First-principles data

| compound | case | theory | binding energy E_b of the ruthenium 3d5/2 level with respect to the Fermi energy after calibration to one experimental line [eV] | Ru 3d5/2 relative binding energy (substrate line set to zero) [eV] |
|---|---|---|---|---|
| Ru(0001) with a quarter monolayer of atomic oxygen adsorbed at hcp hollows in a (2×2) arrangement | surface Ru atom (bonded to 9 Ru, and to N of the adsorbate; 1.2 Å below the adsorbate-free surface's top heavy atom) beside intact adsorbed NH2, coverage 0.99 × 10¹⁴ cm⁻² | RPBE ΔSCF on r²SCAN+rVV10 geometries | 279.77 | -0.23 |